When Tl₃Bi₃TiSe₈ (R3̄m) is calculated with r2SCAN+rVV10, the formation enthalpy is -0.6 eV/atom.
We ran r2SCAN on LaAc₃N₄ (Cmmm) and found that its formation enthalpy is -1.3 eV/atom.
We ran r2SCAN on Ca₂Cu₂Al (Immm) and found that its formation enthalpy is -0.2 eV/atom.
We ran r2SCAN on CsTaNiS3 (P21/m) and found that its formation enthalpy is -1.2 eV/atom.